Simulation summary

Crystal  Space group  Theory  Result
BaAgSi  Immm  r2SCAN meta-GGA  Vzz at the Ba nucleus 5.12 ×10²¹ V/m²; Ba quadrupolar asymmetry parameter ηQ 0.67; Ba NQCC (absolute value) 29.2 MHz; highest ν_NQR(Ba) 15.7 MHz; Vzz at the Ag nucleus 11.1 ×10²¹ V/m²; Ag quadrupolar asymmetry parameter ηQ 0.99
Cs2CuSb  Cmcm  r²SCAN+rVV10  Vzz at the Cs nucleus -3.92 ×10²¹ V/m²; Cs quadrupolar asymmetry parameter ηQ 0.07; Cs NQCC (absolute value) 0.325 MHz; highest ν_NQR(Cs) 0.070 MHz; Vzz at the Cu nucleus -8.99 ×10²¹ V/m²; Cu quadrupolar asymmetry parameter ηQ 0.22